First-principles data

formula & system & functional & remark & result \\
\hline
Mo((CH3)3CN)(N(CH3)2) adsorbed on Mo(321) & - & rev-vdW-DF2 & a ligand is bound by another atom than usual & Bader charge on the adsorbate (net) -1.22 e; adsorbate-induced work function change, one adsorbate per 1.11 nm² -0.99 eV; highest harmonic wavenumber of the adsorbate 3004 cm⁻¹ \\
HCO/β-Mo$_2$N(001) (mixed Mo/N termination) & - & rev-vdW-DF2 & - & Bader charge on the adsorbate (net) -1.10 e; adsorbate-induced work function change, one adsorbate per 1.08 nm² 0.10 eV; highest harmonic wavenumber of the adsorbate 2830 cm⁻¹ \\
Ru(C2H4) adsorbed on Ru(0001) & - & rev-vdW-DF2 & - & Bader charge on the adsorbate (net) -0.29 e; adsorbate-induced work function change, one adsorbate per 1.02 nm² -0.76 eV; highest harmonic wavenumber of the adsorbate 2930 cm⁻¹ \\
Hf(NH)I$_3$ adsorbate on the Hf/N-terminated HfN(100) facet & - & rev-vdW-DF2 & the program warned about an electronic state & Bader charge on the adsorbate (net) -1.06 e; adsorbate-induced work function change, one adsorbate per 1.03 nm² 0.84 eV; highest harmonic wavenumber of the adsorbate 3427 cm⁻¹ \\
CH3N adsorbed on Si-terminated PtSi(011) (axes b < a < c) & - & rev-vdW-DF2 & the surface itself rearranges & Bader charge on the adsorbate (net) -1.36 e; adsorbate-induced work function change, one adsorbate per 1.58 nm² -0.36 eV; highest harmonic wavenumber of the adsorbate 2995 cm⁻¹ \\
acetic acid adsorbed on fluorinated rutile SnO2(110), with 4.7 terminal F and 4.7 bridging F per nm² & coverage 0.78 per nm², intact & r2SCAN+rVV10 & - & Bader charge on the adsorbate (net, positive for electron loss) 0.14 e; adsorption-induced change in vacuum level, ΔE$_{vac}$ -1.09 eV \\
CH$_3$CH on Ni(111) & - & rev-vdW-DF2 & - & Bader charge on the adsorbate (net) -0.30 e; adsorbate-induced work function change, one adsorbate per 0.85 nm² -0.58 eV; highest harmonic wavenumber of the adsorbate 3008 cm⁻¹ \\
SiH3(NEt2) adsorbed on bare α-Al2O3(0001) & coverage 0.73 per nm², intact & r2SCAN+rVV10 & partly dissociated, with a bond stretched by over 18%; at best metastable, as a reacted form is lower in r2SCAN+rVV10 & Bader charge on the adsorbate (net, positive for electron loss) 0.03 e; adsorption-induced change in vacuum level, ΔE$_{vac}$ -0.37 eV \\
acetic acid adsorbed on hydroxylated anatase TiO2(001), with 4.7 terminal OH per nm² & coverage 0.78 per nm², intact & r2SCAN+rVV10 & the real surface's reconstruction is left out & Bader charge on the adsorbate (net, positive for electron loss) 0.02 e; adsorption-induced change in vacuum level, ΔE$_{vac}$ -0.35 eV \\
pyridine adsorbed on amorphous HfO2 with 6.7 F per nm² & coverage 0.84 per nm², intact & r2SCAN+rVV10 & one small patch, and a learned potential made the glass; the surface is metastable, as it has a lower form & Bader charge on the adsorbate (net, positive for electron loss) 0.07 e; adsorption-induced change in vacuum level, ΔE$_{vac}$ -0.68 eV \\
SiIOC(CH$_3$)(CHC(CH$_3$)(O))* on mixed Ni/Si-terminated NiSi(111) & - & rev-vdW-DF2 & - & Bader charge on the adsorbate (net) -2.48 e; adsorbate-induced work function change, one adsorbate per 1.16 nm² -0.04 eV; highest harmonic wavenumber of the adsorbate 3056 cm⁻¹ \\
Al(iBu)3 adsorbed on α-cristobalite SiO2(101) with 4.9 single silanols per nm² & coverage 0.61 per nm², intact & r2SCAN+rVV10 & - & Bader charge on the adsorbate (net, positive for electron loss) 0.06 e; adsorption-induced change in vacuum level, ΔE$_{vac}$ 0.15 eV \\